Simulation summary

HSE06 on r²SCAN geometries run on GaN:Ti (P63mc, [Ti] = 2.7×10²¹ cm⁻³, 6.25% of Ga sites), neutral dopant superlattice, lattice fixed at the undoped r2SCAN value, C_s site, without SOC (remark: not checked against measurements; another form is close in energy, and other methods may prefer it) finished: proportion of the CBM wavefunction residing on Ti = 0.6 %, CBM spin splitting (minority − majority) = 0.014 eV